{"formula": "AgIn", "sg": "C2/m", "xc": "r²SCAN", "minimum atomic pair distance r_min [Å]": 2.864}
{"formula": "α-PbO2-type GeO2(010) surface", "case": "10.8 Å film", "xc": "GGA-PBEsol", "IP [eV]": 7.76}